formula	system	functional	remark	result
non-polar orthorhombic (Pbcn) HfO2 with Al on 6.25% of the cation sites and Nb on 6.25% of the cation sites	clamped to the polar phase's (001) plane at -2% biaxial strain, in its own lowest orientation, one quasi-random Hf28Al2Nb2O64 cell	r²SCAN+rVV10	-	volume per cation site 35.48 Å3; mean of the two in-plane normal stresses (positive in tension) -0.8 GPa
polar o-ZrO₂ with 6.25% of the cations replaced by In and 1.56% of the O sites left vacant as compensation	(001) film, εxx = εyy = -2%, single SQS cell (Zr₃₀In₂O₆₃), lowest unconstrained switching pathway found, 32 f.u. switched	r²SCAN+rVV10	-	volume per cation site (TS) 33.12 Å3; calculated band gap (at the transition state) 4.0 eV
polar o-HfO₂ with 6.25% of the cations replaced by In and 1.56% of the O sites left vacant as compensation	(001) film, εxx = εyy = +2%, single SQS cell (Hf₃₀In₂O₆₃), lowest unconstrained switching pathway found, 32 f.u. switched	r²SCAN+rVV10	-	volume per cation site (TS) 34.52 Å3; calculated band gap (at the transition state) 3.8 eV
antipolar orthorhombic (Pbca) Hf0.5Zr0.5O2 with Gd on 6.25% of the cation sites and compensating vacancies on 1.56% of the O sites	clamped to the polar phase's (001) plane at +2% biaxial strain, in its own lowest orientation, one quasi-random Hf15Zr15Gd2O63 cell	r²SCAN+rVV10	-	volume per cation site 34.35 Å3; mean of the two in-plane normal stresses (positive in tension) 6.7 GPa
Y/Mo co-substituted Pca2₁ HfO₂ (Y on 6.25% of cation sites, Mo on 3.12% of cation sites)	σ = 0, Hf₂₉Y₂MoO₆₄ SQS (one configuration), homogeneous P reversal through Pbcm, O anions traversing the metal planes	r²SCAN+rVV10	-	volume per cation site (TS) 32.59 Å3; calculated band gap (at the transition state) 2.2 eV
Ca and Zr co-doped wurtzite Al₀.₇₅Sc₀.₂₅N (8.33% and 8.33% of cation sites, respectively)	fully relaxed, one Al₂₈Sc₁₂Zr₄Ca₄N₄₈ SQS, lowest unconstrained polarization switching pathway found for 48 f.u.	r²SCAN+rVV10	-	volume per cation site (TS) 24.29 Å3; transition-state c/a ratio 1.469; calculated band gap (at the transition state) 2.5 eV
Sc/Mo co-substituted Pca2₁ HfO₂ (Sc on 6.25% of cation sites, Mo on 3.12% of cation sites)	relaxed lattice parameters and positions (zero stress), one Hf₂₉Sc₂MoO₆₄ SQS, no configurational averaging	r²SCAN+rVV10	-	volume per cation site 33.00 Å3; average anion off-centering along the polar direction, relative to the fluorite sites 0.283 angstrom
orthorhombic Pca2_1 ZrO₂ with La and Sc on 6.25% and 6.25% of the cation sites and compensating V_O on 3.12% of the O sites	fully relaxed, one Zr₂₈La₂Sc₂O₆₂ SQS, lowest unconstrained polarization switching pathway found for 32 f.u.	r²SCAN+rVV10	a more distorted form of the stress-free polar phase is lower; the saddle is unconfirmed	volume per cation site (TS) 34.37 Å3; calculated band gap (at the transition state) 4.0 eV
polar orthorhombic (Pca21) Hf0.5Zr0.5O2 with Tb on 6.25% of the cation sites and compensating vacancies on 1.56% of the O sites	stress-free, one quasi-random Hf15Zr15Tb2O63 cell, lowest unconstrained path found for polarization reversal in 32 formula units	r²SCAN+rVV10	4f levels left out	volume per cation site (TS) 33.89 Å3; calculated band gap (at the transition state) 4.2 eV
Ce-alloyed polar Pca2₁ ZrO₂ with Ce on 6.25% of cation sites	(001) film, +2% biaxial strain, Zr₃₀Ce₂O₆₄ SQS cell, homogeneous polarization switching via Pbcm with O crossing the cation planes	r²SCAN+rVV10	-	volume per cation site (TS) 34.11 Å3; calculated band gap (at the transition state) 2.0 eV
wurtzite ZnO with Li on 8.33% of the cation sites and Sc on 8.33% of the cation sites	stress-free, one quasi-random Zn40Li4Sc4O48 cell, uniform polarization reversal through the layered hexagonal structure	r²SCAN+rVV10	-	volume per cation site (TS) 22.57 Å3; transition-state c/a ratio 1.305; calculated band gap (at the transition state) 1.5 eV